## alpha-gallium(III) nitride, In-vacancy pair (In_Ga–V_Ga), charge -1, spin 1, about Cs symmetry, nucleus: Ga with 4 N at 1.92 to 1.95 Å, 1.93 Å from the atom with the most spin, mean of 2 alike
HSE06 results
net spin on the atom (in its Voronoi cell): -0.002 electrons
net s spin on the atom (in its PAW sphere): -0.005 electrons
net p spin on the atom (in its PAW sphere): -0.010 electrons
net d spin on the atom (in its PAW sphere): 0.010 electrons

## clean RuO2(110), ordered monolayer of the phosphonic acid C4H11O3P (R-PO(OH)2 → RPO3H* + H*, R = butyl, H* on a surface anion), 2.55 molecules per nm², 1 per cell
rev-vdW-DF2 results
remark: r2SCAN+rVV10's magnetism here may be an artefact; without spin, though the layer may be magnetic
number of gauche bonds in the tails: 0 per cell
mean number of bonds to the surface: 2 per molecule
mean bond length from the molecule's O to the surface's Ru: 2.09 Å

## amorphous Ga2O3, Ga atom (bonded to 5 O; 3.25 Å from the defect) at interstitial H (charge -1; as H on metal; nearest metals Ga at 1.6 Å, Ga at 2.5 Å, Ga at 3.0 Å, Ga at 3.2 Å and Ga at 3.3 Å)
LAK on r2SCAN geometries results
remark: such values missed their lab check; a learned potential made the glass; usually not the lowest form at this charge; includes a lasting rearrangement of the glass
quadrupole coupling C_Q of ⁷¹Ga: 14.6 MHz

## titanium disilicide [Cmcm, #63], S interstitial defect (S_i), another low site, S next to 2 Si and 3 Ti, host Si displaced off the lattice sites, 1.13 Å from the nearest ideal Si site
r2SCAN results
remark: rough, from a coarse k-mesh
relaxation volume: 26.6 Å³

## monoclinic zirconium dioxide [P21/c, #14], substitutional W on the Zr site (W_Zr), charge +1, spin 1/2, about C1 symmetry, nucleus: Zr with 7 O at 2.05 to 2.27 Å, 3.44 Å from the atom with the most spin
r2SCAN on HSE06 geometries results
remark: not checked against measurements
quadrupole coupling eQVzz/h of ⁹¹Zr: -25.4 MHz

## reaction NH3* + Cl* → NH2* + HCl* on Al/Cu-terminated θ-CuAl2(101)
optB88-vdW//rev-vdW-DF2 results
remark: not checked against measurements
reaction energy (each species adsorbed separately): 1.18 eV

## a 6-layer stack of WSe2 in AbA BcB AbA CaC BcB CaC stacking, sites lettered from the bottom, anions in capitals
rev-vdW-DF2 results
remark: not checked against measurements
valence band maximum relative to the vacuum above: -5.022 eV
conduction band minimum relative to the vacuum above: -4.029 eV

## W on Ga's site near the interface of amorphous Al2O3 on β-Ga2O3(-201), 2.3 Å into the β-Ga2O3 from interface 1
HSE06 results
remark: one site in one model
transition level above valence band of β-Ga2O3 (+3/+2): 2.55 eV
transition level above valence band of β-Ga2O3 (+2/+1): 3.23 eV
transition level above valence band of β-Ga2O3 (+1/0): 4.07 eV

## adsorbed Cl atom on the Si-terminated NbSi2(10-12) surface precovered with 3.9 N atoms/nm², 1.53 nm² cell
r2SCAN+rVV10//rev-vdW-DF2 results
remark: the same calculation in rev-vdW-DF2 missed its lab check on clean surfaces; the surface itself rearranges; the layer rearranges into a lower form than its reference; the search may have missed a lower arrangement of the layer
adsorption energy (negative if bound): -3.84 eV
change in adsorption energy from the clean surface (positive if weaker): -0.03 eV

## the aqueous cleavage of the Ga-N bond of GaCl2(H2O)-NHGa(OH)2(H2O) (a cluster model of GaN) by OH⁻, 3 further explicit waters, etchant at 1 mol/L, hydrolysis
ωB97M-V/C-PCM//B3LYP-D4 results
remark: this method missed its lab check; includes the metal's uptake of water; the metal may hold too few waters; forms with a further bridge, which can be much lower, were left out
Gibbs energy of the reactant complex relative to the separated reactants (25 °C): -79.1 kJ/mol
Gibbs energy of the transition state relative to the separated reactants (Ga-N breaks, 25 °C): -25.6 kJ/mol
Gibbs energy of the product complex relative to the separated reactants (25 °C): -87.8 kJ/mol

## wurtzite ZnO [P63mc], Rh on Zn's site, charge 0, spin 3/2, about C3v symmetry, nucleus: O with 3 Zn at 1.96 Å and 1 Rh at 2.14 Å, 2.14 Å from the atom with the most spin
HSE06 results
net p spin on the atom (in its PAW sphere): 0.097 electrons

## reaction O2* → 2 O* on Rh(211) precovered with 1.7 MeCp per nm², 1.78 nm² cell
harmonic transition-state theory on optB88-vdW//rev-vdW-DF2 results
remark: the same calculation in rev-vdW-DF2 missed its lab check on clean surfaces' barriers; the layer rearranges into a lower form than its reference; it may split as it lands; the layer has a lower arrangement that the search missed; counts from the reactant's rearranged layer; the top may be too high, as its layer is in a higher form than the reactant's
log10 of the forward rate constant in s⁻¹ (200 °C): 11.5
log10 of the forward rate constant in s⁻¹ (300 °C): 11.8
log10 of the forward rate constant in s⁻¹ (400 °C): 12.0

## IrO(chd)* → Ir(chd)* + O* step on the (111) facet of Ir, chd: 1,3-cyclohexadiene
harmonic transition-state theory on rev-vdW-DF2 results
remark: this method missed its lab check on barriers; an adsorbate's ring lies on the surface, and has nearly left its metal
log10 of the forward rate constant in s⁻¹ (200 °C): 9.4
log10 of the forward rate constant in s⁻¹ (300 °C): 10.2
log10 of the forward rate constant in s⁻¹ (400 °C): 10.7

## amorphous In-Ga-Zn-O (In:Ga:Zn = 1:3:6), In atom (neighbours O at 2.06, 2.09, 2.10, 2.15 and 2.28 Å; nearest metal Zn at 2.66 Å; 4.02 Å from the defect) at an O vacancy with one H 2.8 Å away (charge 0; as H on metal; the missing O was bonded to 2 In, 1 Ga and 1 Zn; the metals nearest to the vacant site are In at 1.2 Å, Zn at 1.9 Å, Ga at 2.5 Å, In at 3.2 Å and Zn at 3.4 Å)
r2SCAN results
remark: a learned potential made the glass; it may ionize in a larger cell; this form is never the stable one in HSE06
net s spin on the atom (in its PAW sphere): 0.005 electrons
net p spin on the atom (in its PAW sphere): 0.001 electrons
net d spin on the atom (in its PAW sphere): 0.001 electrons

## 4H-SiC [P63mc], Be on Si's site next to interstitial O, 4H polytype, charge 0, Cs symmetry, atom: the defect's Be, with 1 O and 2 C as neighbours
r2SCAN results
on-site force constant (stiffest axis, with all other atoms held): 28.1 eV/Å²
on-site force constant (middle axis, with all other atoms held): 20.5 eV/Å²
on-site force constant (softest axis, with all other atoms held): 5.76 eV/Å²

## a-In-Ga-O (cation ratio In:Ga = 1:5), O atom (of a hydroxyl; neighbours Ga at 1.97 Å (which has 5 O), Ga at 2.09 Å (5 O), Ga at 2.25 Å (5 O); H at 0.964 Å; 0.96 Å from the defect) at interstitial H (charge -1; as a hydroxyl; nearest metals Ga at 2.6 Å, Ga at 2.6 Å, Ga at 2.8 Å, Ga at 2.8 Å and In at 3.0 Å)
r2SCAN ΔSCF results
remark: a learned potential made the glass; the structure isn't a minimum in HSE06; metals trap two of the electrons, and in HSE06 such forms are almost never as stable as charge +1; includes a lasting rearrangement of the glass; without the cell's charged background, about 0.2 eV higher per unit of positive charge
core-level O 1s binding-energy shift (relative to its element's mean in the defect-free film): 1.52 eV

## hydroxylated hexagonal La2O3(0001) (10.0 OH/nm²), C atom (in C7H12NOZr; bonded to 3 H and N; one of 2 alike) of the adsorbed product of the step O-Zr(C5H5)(NMe2)2* + H2O → O-Zr(C5H5)(NMe2)(OH)* + HNMe2 (earlier: ZrCp(NMe2)3 binds at O-H and loses NMe2 as HNMe2), coverage 0.83 per nm²
r2SCAN on r2SCAN+rVV10 geometries results
remark: one of several forms of this termination; the surface is metastable, as it has a lower form; the product may have lower forms; a little less sure, as it converged slowly
Bader charge of C (with the core hole, counting its charge): -0.76 e
adsorbate's gain of Bader electrons with the core hole (which overstates the charge transfer): 0.13

## TiN(001)/a-Ta2O5/TiN(001) (+5.2 O/nm²), O atom (bonded to 1 Ti at 1.84 Å and 1 Ta at 1.92 Å with an angle of 153°; 3.5 Å from the defect's centre; 2.0 Å into the amorphous Ta2O5 from the electrode's outer plane) at interstitial H (2.4 Å into the amorphous Ta2O5 from the electrode's outer plane) in a stack
r2SCAN ΔSCF results
remark: atoms' shifts narrowly missed their lab check; one small model of the interface; the oxide's binding energies are probably too high
core-level O 1s binding energy (from the Fermi level, calibrated to one measured line): 530.03 eV

## transition state 4 for HF-mediated Si-N bond scission in Si(NH2)2(OH)-NHSiH3, a cluster model of SiN_x, in aqueous solution, 2 further explicit waters, etchant at 1 mol/L, associative path; at this point: Si-F forms
ωB97M-V/SMD//B3LYP-D4 results
Si-N Wiberg bond order (bond to the leaving group): 0.74
intrinsic atomic orbital charge on the central Si: 1.81 e
intrinsic atomic orbital charge on the leaving N: -1.20 e
Si-F Wiberg bond order (forming bond): 0.10

## amorphous In2O3, In atom (with a share of the trapped electrons; neighbours O at 2.09, 2.13, 2.27 and 2.29 Å; nearest metal In at 2.82 Å; 2.5 Å from the defect) at interstitial H (charge -1; as a hydroxyl; nearest metals In at 2.5 Å, In at 2.6 Å, In at 2.8 Å, In at 2.9 Å and In at 3.3 Å)
HSE06 on r2SCAN geometries results
remark: such values missed their lab check, which had only other elements; a learned potential made the glass; it may ionize in a larger cell; metals trap two of the electrons, and in HSE06 such forms are almost never as stable as charge +1
quadrupole coupling C_Q of ¹¹⁵In: 158 MHz
field-gradient asymmetry η: 0.69

## the product complex of the gas-phase ligand exchange Ta(CH3)Cl4 + Al(CH3)3 → Ta(CH3)2Cl3 + Al(CH3)2Cl, singlet
ωB97X-D3(BJ) results
Ta-Cl distance (bond that the reaction breaks): 2.69 Å
Ta-Cl Mayer bond order (bond that the reaction breaks): 0.42
Al-C distance (bond that the reaction breaks): 4.91 Å
Al-C Mayer bond order (bond that the reaction breaks): 0.00
Ta-C distance (bond that the reaction forms): 2.12 Å
Ta-C Mayer bond order (bond that the reaction forms): 1.13

## HfF4(100) surface, reaction Hf(OiPr)3* + F* + iPrOH(g) → Hf(OiPr)4* + HF(g) at a top Hf atom (originally bonded to 6 F), 1.52 nm² cell
ωB97M-V//r2SCAN+rVV10 results
remark: not checked against measurements; a state may be metastable
reaction energy of the ligand's uptake: 0.39 eV

## gaseous WHEt5, name: pentaethylhydridotungsten
ωB97M-V//ωB97X-D3(BJ) results
W 5d share of the extra electron's orbital in the rearranged anion: 86 %
H 1s share of the extra electron's orbital in the rearranged anion: 9 %
root-mean-square radius of the extra electron's orbital in the rearranged anion: 1.6 Å

## am-HfO2 with a surface OH concentration of 6.7 per nm², C atom (bonded to 3 H and N; one of 10 alike) of intact adsorbed Ta(NMe2)5, coverage 0.84 per nm²
r2SCAN on r2SCAN+rVV10 geometries results
remark: one small patch, and a learned potential made the glass; a bond of the surface opens
Bader charge of C (ground state): 0.28 e
Bader charge of C (with the core hole, counting its charge): -0.79 e
adsorbate's gain of Bader electrons with the core hole (which overstates the charge transfer): 0.10
range of the initial-state C 1s shifts over the like atoms (highest less lowest): 0.52 eV